Compound, Case, Theory, Remark, s-orbital spin population in the atom's PAW sphere [electrons], p component of the local spin magnetization in the PAW sphere [electrons], d-orbital spin population in the atom's PAW sphere [electrons]
low-density a-InGaZnO4 (ρ = 5.24 g/cm³), "Zn atom (neighbours O at 1.87, 1.88 and 1.94 Å; nearest metal Ga at 2.68 Å; 2.35 Å from the defect) at an O vacancy (charge +1; the missing O was bonded to 1 In, 1 Ga and 1 Zn; nearest metals Ga at 1.6 Å, Zn at 2.4 Å, In at 3.3 Å, Zn at 3.3 Å and Zn at 3.4 Å)", DFT-r2SCAN, a learned potential made the glass; this form is never the stable one in HSE06, 0.001, 0.009, 0.012